{"formula": "LaZnGeI", "sg": "R-3m", "case": "+2.4% biaxial strain in the (0001) plane", "xc": "PET-OMat-S+D3(BJ) (machine-learned potential)", "elastic strain energy [meV atom⁻¹]": 9.083, "mean in-plane normal stress in the tension-positive convention [GPa]": 2.062}